{"formula": "Ba5OS4", "sg": "R-3m, #166", "xc": "DFT-HSE06", "atomic volume [Å^3/atom]": 30.2}
{"formula": "PbSi3Te4", "sg": "R3m, #160", "case": "temperature: 300, mass of: Pb, mass: 72.6", "xc": "Boltzmann equation in r2SCAN+rVV10, with Pb's mass set to 72.6", "orientation-averaged phonon thermal conductivity at room temperature from the Boltzmann transport equation using r²SCAN and a modified mass for one element [W/(m·K)]": 1.25, "largest principal value of the r2SCAN BTE lattice thermal conductivity tensor at room temperature with the mass of one element artificially altered [W/(m·K)]": 1.30, "κ_lat along the lowest-conductivity axis (T = 300 K, BTE, r²SCAN, mass of one atomic species changed) [W/(m·K)]": 1.16, "ratio of κ_ph along the most conductive direction to that along the least conductive at room temperature with one element assigned a different mass (Boltzmann transport, r²SCAN meta-GGA)": 1.12, "orientationally averaged lattice thermal conductivity κ_l at room temperature with monoisotopic elements and mass substitution on one species (Peierls–Boltzmann equation, r2SCAN) [W/(m·K)]": 1.26, "mean relative phonon linewidth at room temperature (BTE, r2SCAN, one element's mass changed) [%]": 5.47}